Computed values

niobium tungsten silicide NbWSi in Fmmm, no. 69 / PBEsol / volume: 15 Å³ per atom
AlGa2La3Y3Zn3 in Imm2, no. 44 / HISS+SOC / volume: 25 Å³ per atom
Sr2Ir3Cu intermetallic in R-3m, no. 166 / PET-OMat-S (machine-learned potential) / bulk modulus B: 119 GPa
silver cadmium tin telluride Ag2CdSnTe4 in I-42m, no. 121 / r²SCAN0 / calculated smallest direct gap: 1.366 eV